* Sr<sub>3</sub>MgPtO<sub>6</sub> [R-3c, no. 167]: HSE06 computed bandgap energy 4.49 eV
* C12H10N2PtS2 [C2/c]: HSE06 computed bandgap energy 1.51 eV
* YCuSnS₃ [P2₁/m]: r2SCAN computed bandgap energy 1.52 eV
* La<sub>6</sub>SbTe<sub>5</sub> [C2/m, no. 12]: r2SCAN+rVV10 computed bandgap energy 0.00 eV
* BiCuSnSe<sub>3</sub> [P2<sub>1</sub>/m, no. 11]: HSE06 computed bandgap energy 1.07 eV
* VCl<sub>5</sub> [P-1, no. 2]: HSE06 computed bandgap energy 2.00 eV
* sylvite (KCl): GW (G0W0@r2SCAN) computed bandgap energy 8.60 eV [expt.: band gap = 8.5 eV (NaCl structure, approximate value)]
* CsAg<sub>2</sub>RuBr<sub>8</sub> [P-1, no. 2]: r2SCAN+rVV10 computed bandgap energy 0.00 eV